crystal, space group, case, functional, result
tetragonal Ti₂Nb₂CN₃, I4/mmm, -, PET-OMat-S (machine-learned potential), formation enthalpy -1.21 eV atom⁻¹
Cu2AsBr, P3m1, "(11-20) surface, 8.9 Å film", DFT (PBEsol), vacuum work function 4.98 eV
gallite (CuGaS₂), -, "(110) face, 9.5-Å-thick slab", rVV10, valence band maximum below the vacuum level 5.50 eV
CdZn4S4Se, R3m, -, PET-OMAD-S (machine-learned potential), formation enthalpy -0.73 eV atom⁻¹